When ZrC (Fm-3m) is measured, the bulk modulus is 214.2 GPa (NaCl type (B1), 298 K, sample density 6.118 g/cm3). Calculations on rock-salt ZrC (Fm-3m, #225) with PBE yield a bulk modulus of 224 GPa.
With MACE-MPA-0 (machine-learned potential), we obtain for WTaTiN3 (Pm, #6) a bulk modulus of 336 GPa.